r2SCAN+rVV10 gives a top Ni atom (originally bonded to 5 Cl) carrying 1 SMe2 on NiCl2 surface with (10-14) orientation (A = 1.44 nm² per surface cell) an atomic charge of Ni from Bader analysis of 1.07 e, a total Bader charge of the ligands of 0.18 e, an outward shift of the Ni atom of 0.25 Å, a bond length from the Ni atom to its nearest bonded surface atom of 2.36 Å and a number of bonds still linking the Ni atom to the surface of 5.
PBEsol + Boltzmann transport with a constant mean free path gives PbCdLi2 [#225] (geometry optimized at the r²SCAN level) (remark: the same calculation in r2SCAN missed its lab check; the mean Hall coefficient's sign depends on the scattering that is assumed) a weak-field ordinary Hall coefficient at 295 K of 0.629 ×10⁻¹⁰ m³/C.
LC-ωPBE-D3(BJ)/SMD//B3LYP-D4 predicts that the oxidation by H2O2(aq) combined with H3O⁺ of the indium-phosphorus bond in the In(OH)2(H2O)-PH2 cluster used to model InP (nonconcerted oxidation, 3 additional explicit H₂O, 1 M preformed etchant complex) (remark: this method missed its lab check; includes the metal's uptake of water; the metal may hold too few waters) has a G_rel of the reactant complex (RC) at 25 °C, with the infinitely separated reactants set to zero of -49.4 kJ/mol, a Gibbs energy of the first transition state relative to the separated reactants (P-O forms, O-O breaks and 2 H transfers, 25 °C) of 73.2 kJ/mol, a Gibbs energy of the first intermediate relative to the separated reactants (with the bond whole and no new group other than water on the metal after the oxidant has split, 25 °C) of -373.3 kJ/mol, a Gibbs energy of the second intermediate relative to the separated reactants (with the bond whole and a new group other than water on the metal after the oxidant has split, 25 °C) of -372.6 kJ/mol, a Gibbs free energy of TS3 (In-O bond formation) relative to the separated reactants at 25 °C of -357.3 kJ/mol and a Gibbs energy of the third intermediate relative to the separated reactants (with the bond whole and a new group other than water on the metal after the oxidant has split, 25 °C) of -374.0 kJ/mol.
rev-vdW-DF2//r2SCAN+rVV10 gives the etch step *RuO + *F → RuOF(g) (the Ru is an adatom, and takes F from the terrace) on Ru(0001) with 8.9×10¹⁴ cm⁻² F adsorbed on the terrace (A = 1.01 nm² per surface cell) (remark: not checked against measurements; a structure isn't fully relaxed; its electronic state is in doubt; the open-shell product is less sure) a desorption energy of the gaseous reaction product of 4.52 eV.